Computed values

Compound, Case, Method, Remark, Result
low-cristobalite SiO2(101) (single-silanol coverage: 4.9 nm⁻²), "band of the O-H stretch of weakly hydrogen-bonded OH bonded to Si (2 modes per cell) at the reacting site before the step O-H* + HfCl4 → O-HfCl3* + HCl, simulation cell of 1.6 nm²", rev-vdW-DF2, such values missed their lab check in r2SCAN+rVV10, harmonic vibrational frequency (intensity-weighted average) 3539 cm-1
Cl/Si(001)-(2×1), "band of the Si-Cl stretch of Cl bonded to Si (one mode per cell) at the reacting site before the step SiCl2(g) + Cl* → SiCl3* (at a surface Si atom), simulation cell of 2.4 nm²", rev-vdW-DF2, -, ν̃_harm 528 cm-1